DFT-PBEsol gives Ga3AlPAs3 [Pmm2] (+1.5% uniaxial strain along [010], other dimensions held) a frequency of the lowest Γ-point optical mode (negative values denote imaginary frequencies) of 67.29 cm⁻¹.